When Pb4SnSe2Te3 (R3m) is calculated with DFT (PBEsol), the volume is 30.9 Å³/atom.
When MgAg2SnSe3Te (No. 8) is calculated with PET-OMat-S (machine-learned potential) (remark: without LO-TO splitting), the highest zone-center phonon frequency is 260 cm-1.
We ran DFT (PBEsol) on MgAuSb (No. 216) (remark: without LO-TO splitting) and found that its highest zone-center phonon frequency is 197 cm-1.
When Ru2GeSb (No. 26) is calculated with DFT (r2SCAN), the electron-phonon coupling constant λ is 0.335 and the electrons' mean free path at 300 K is 3.705 nm.